RuULiO6 (space group P-31c)
functional: r2SCAN meta-GGA
CBM effective mass: 5.70 m_e

RhMoVTi (space group F-43m)
functional: r2SCAN meta-GGA
volume: 14.4 Å3/atom

PdLi (space group P-6m2)
functional: r2SCAN meta-GGA
interband contribution to ε2 at 3 eV: 9.4
interband contribution to ε2 at 5 eV: 4.6

Ga5Zn12Ca2 (space group R-3m)
functional: r2SCAN meta-GGA
free-carrier plasma energy without interband screening: 4.72 eV
lowest principal unscreened plasma frequency: 4.44 eV
lowest plasmon energy: 12.75 eV
LSPR quality factor −ε′/ε″ (λ = 633 nm): 0.56
percentage of solar radiation absorbed by an opaque slab: 24 %
visible light transmittance of a 10 nm film: 11 %

C12H14Cl2N2O8 (space group P-1)
functional: r2SCAN+rVV10
electron DOS mass mde: 4.8 m_e
effective density of states at the conduction band edge at room temperature: 2.6e+20 cm^-3
energy difference between the first and second conduction bands: 0.40 eV
hole effective mass mp*: 38 m_e
valence-band density-of-states effective mass: 26 m_e
300 K effective density of valence-band states NV: 3.3e+21 cm^-3

Zn9Ni3Zr (space group C2/m)
functional: r2SCAN meta-GGA
main component Vzz of the EFG tensor at Zr: 4.78 ×10²¹ V/m²
electric field gradient asymmetry η at the zirconium nucleus: 0.65
unsigned quadrupole coupling constant (QCC) of Zr: 20.4 MHz
highest Zr NQR frequency: 5.71 MHz

NiCr3Sb4 (space group P-3m1)
functional: r2SCAN meta-GGA
density of states at the Fermi level: 0.25 per eV per atom

La2Pd4Ga3Bi (space group P-4m2)
functional: r2SCAN meta-GGA
perceptual lightness L*: 81
a* coordinate in CIELAB color space: -2
CIELAB b* (+ yellow, − blue): 18
CIELAB chroma: 18

Ba2CuGa3Sn4 (space group P-4m2)
functional: r2SCAN meta-GGA
ratio of absorption cross-section to particle volume for a small sphere suspended in water at wavelengths of 400 to 700 nm: 13 μm²/μm³
ratio of absorption cross-section to particle volume for a small sphere suspended in water at wavelengths of 700 to 1350 nm: 4.8 μm²/μm³

Ir9Ta2Sc (space group P4/mmm)
functional: r2SCAN meta-GGA
main component Vzz of the EFG tensor at Sc: 0.78 ×10²¹ V/m²
electric field gradient asymmetry η at the scandium nucleus: 0.00
unsigned quadrupole coupling constant (QCC) of Sc: 4.13 MHz
highest Sc NQR frequency: 0.884 MHz
main component Vzz of the EFG tensor at Ta: -1.64 ×10²¹ V/m²
electric field gradient asymmetry η at the tantalum nucleus: 0.00

C3H10Cl2N2O4 (space group P-1)
functional: r2SCAN+rVV10 shifted to the HSE06 gap
long-wavelength refractive index: 1.59
high-frequency dielectric constant: 2.51
refractive index at 589 nm: 1.60
zero-frequency electronic birefringence Δn(0): 0.054
Δn(589 nm): 0.056
reciprocal dispersive power: 76

Al2BaSi2 (space group Pnma)
functional: r2SCAN meta-GGA
average partial charge on barium by Bader partitioning: 1.27 e
average partial charge on aluminum by Bader partitioning: 1.68 e
average partial charge on silicon by Bader partitioning: -2.32 e